First-principles data

We ran PBE0-D3(BJ)//ωB97X-D3(BJ) on the gas-phase reaction WCl5 + cyclo[NHSiH2NHSiH2] → W(cyclo[NSiH2NHSiH2])Cl4 + HCl (second reactant: a molecular model of a silazane ring of two Si; surface modeled: silicon nitride) (remark: not checked against measurements; a structure keeps a stray imaginary mode; strong spin-orbit coupling is left out) and found that its activation enthalpy at 298 K (from separated reactants, doublet path) is -24.7 kJ/mol.
When the vapor-phase conversion of Zn(CH3)2 and OH into Zn(CH2)(CH3) and H2O by an abstraction mechanism is calculated with CCSD(T)//ωB97X-D3(BJ) (remark: the same calculation in ωB97M-V missed its lab check on activation energies; its basis overbinds saddles with such heavy atoms, so the barrier is probably too low), the activation enthalpy at 298 K (from separated reactants, doublet path) is -25.6 kJ/mol.
When the gas-phase reaction InH2(OEt) → InH2(OH) + C2H4 is calculated with PBE0-D3(BJ) (remark: not checked against measurements), the activation enthalpy at 298 K (one step) is 243.8 kJ/mol and the activation entropy at 298 K and 1 bar (one step) is 0 J/(mol K).
We ran r2SCAN-D4//ωB97X-D3(BJ) on oxygen atom transfer between MoO2F2 and CO to give MoOF2 and CO2 in the gas phase (remark: the same calculation in ωB97M-V missed its lab check on activation energies) and found that its activation enthalpy at 298 K (from separated reactants, singlet path) is 82.9 kJ/mol.